With HSE06+D3, we obtain for triclinic C$_{8}$H$_{9}$IN$_{2}$O$_{3}$ (space group P$\bar{1}$) a ρ of 1.977 g/cm3, an average distance from each atom to its closest neighbor of 1.161 Å, an a of 7.868 Å, a b-axis length of 8.751 Å, a unit-cell parameter c of 9.271 Å and an average distance from the I site to the atoms in its nearest-neighbour shell of 2.061 Å.
With GGA-PBEsol, we obtain for rhombohedral F$_{6}$GePd (space group R$\bar{3}$m) a ρ of 3.888 g/cm3, an average distance from each atom to its closest neighbor of 1.968 Å and a unit-cell parameter c of 6.010 Å.
With r2SCAN meta-GGA, we obtain for tetragonal Al$_{5}$Co$_{2}$Ir$_{2}$Rh (space group P4/mmm) a ρ of 9.769 g/cm3, an average distance from each atom to its closest neighbor of 2.517 Å, an a of 2.940 Å, a unit-cell parameter c of 14.55 Å and an average of the 8 shortest interatomic distances from the Ir site of 2.581 Å.
With GGA-PBEsol, we obtain for rhombohedral CaF$_{6}$Li$_{2}$Mg (space group R3) a ρ of 2.882 g/cm3, an average distance from each atom to its closest neighbor of 1.959 Å, an a of 5.207 Å, a unit-cell parameter c of 14.15 Å and an average of the 4 shortest interatomic distances from the F site of 2.100 Å.
Calculations on Be2Zn5Se2Te5 (space group R3m) with r2SCAN meta-GGA yield a ρ of 5.354 g/cm3, an average distance from each atom to its closest neighbor of 2.493 Å, an a of 4.151 Å, a unit-cell parameter c of 71.12 Å and an average of the 4 shortest interatomic distances from the Be site of 2.454 Å.
With HSE06+D3, we obtain for C5H6N2O5 (space group P-1) (at 4 GPa) a ρ of 2.099 g/cm3, an average distance from each atom to its closest neighbor of 1.113 Å, a shortest center-to-vertex distance in the C coordination polyhedron of 1.074 Å, a longest C–X distance (X = first-shell neighbor) of 1.484 Å and a volume strain ε$_{V}$ of -16.34 %.
Calculations on V2FeNi5 (space group Cmmm) with GGA-PBEsol yield a ρ of 8.659 g/cm3, an average distance from each atom to its closest neighbor of 2.442 Å, an a of 4.907 Å, a b-axis length of 7.215 Å, a unit-cell parameter c of 4.888 Å and an average of the 12 shortest interatomic distances from the Ni site of 2.483 Å.
Calculations on tetragonal CaO$_{3}$Ti perovskite with GGA-PBEsol yield a ρ of 4.071 g/cm3, an average distance from each atom to its closest neighbor of 2.037 Å, an a of 5.345 Å, a unit-cell parameter c of 7.763 Å and a shortest Ti nearest-neighbor distance of 1.941 Å. In the lab, it shows a = 5.498, c = 7.783 Å (tetragonal, high-temperature phase, between 1498 and 1634 K). In the lab, CaO3Ti (orthorhombic phase II, Pnma) shows a density of 4.1 g/cm³ (298 K).
Calculations on CrPd2O6 (space group C2/m) (spins alternating (010) planes) with r2SCAN+rVV10 yield a ρ of 5.978 g/cm3 and an average distance from each atom to its closest neighbor of 1.965 Å.
Calculations on tetragonal AgAs$_{2}$Sc$_{3}$Te$_{2}$ (space group P$\bar{4}$m2) with r2SCAN meta-GGA yield a ρ of 4.665 g/cm3, an average distance from each atom to its closest neighbor of 2.697 Å, an a of 4.852 Å, a unit-cell parameter c of 9.796 Å and an average of the 4 shortest interatomic distances from the Sc site of 2.688 Å.
Calculations on hexagonal CO$_{5}$PuRb (space group P6$_{3}$/mmc) with GGA-PBEsol yield a ρ of 5.769 g/cm3, an average distance from each atom to its closest neighbor of 1.703 Å, an a of 5.059 Å, a unit-cell parameter c of 10.95 Å and an average of the 12 shortest interatomic distances from the Rb site of 3.127 Å.
With GGA-PBEsol, we obtain for FePt2B (space group Pnma) a ρ of 15.67 g/cm3, an average distance from each atom to its closest neighbor of 2.123 Å, an a of 5.391 Å, a b-axis length of 7.375 Å, a unit-cell parameter c of 4.870 Å and an average of the 2 shortest interatomic distances from the Pt site of 2.175 Å.
Calculations on tetragonal NiO$_{2}$ (space group I4$_{1}$/amd) with r2SCAN+rVV10 yield a ρ of 5.152 g/cm3, an average distance from each atom to its closest neighbor of 1.828 Å, an a of 3.647 Å, a unit-cell parameter c of 8.792 Å and a shortest Ni nearest-neighbor distance of 1.828 Å.
Calculations on monoclinic Ag$_{2}$RbSe$_{2}$Tl (space group C2/m) with HSE06 hybrid DFT yield a ρ of 6.403 g/cm3, an average distance from each atom to its closest neighbor of 2.914 Å, an a of 15.79 Å, a b-axis length of 9.089 Å, a unit-cell parameter c of 9.595 Å and a lattice parameter β (conventional cell) of 90.00 °.
Calculations on tetragonal Bi$_{4}$Br$_{2}$Ru (space group I4/m) (+3% (110) biaxial strain) with r2SCAN+D3(BJ) (remark: doubtful: the cells may differ in a second way, such as a distortion that only some of them made, so their differences needn't come from the stated change) yield a ρ of 8.027 g/cm3 and a strain component in the direction normal to (110) of -2.171 %.
Calculations on monoclinic Al$_{4}$Se$_{5}$Te (space group C2) with GGA-PBEsol yield a ρ of 4.897 g/cm3, an average distance from each atom to its closest neighbor of 2.527 Å, an a of 11.28 Å, a b-axis length of 6.478 Å, a unit-cell parameter c of 7.050 Å and a lattice parameter β (conventional cell) of 123.9 °.